Computed values

Q: What does DFT (r2SCAN) give for InCuSeS [Pmm2]?
A: The mean atomic volume is 22.8 Å³/atom.

Task: estimate the DFT (r2SCAN) result for TaTiGaO6 [P4_2nm].
Answer: E_f -2.88 eV atom⁻¹

Task: estimate the DFT (r2SCAN) result for FeMn [P4/mmm].
Answer: ρ 7.25 g/cm^3, energy relative to competing phases 62 meV per atom, cohesion energy 3.89 eV atom⁻¹ and D(E_F) 0.42 per eV per atom

Q: What does hybrid DFT (HSE06) give for Cs2Nd2SeO6TeI4 [P1]?
A: The mean atomic volume is 29.4 Å³/atom.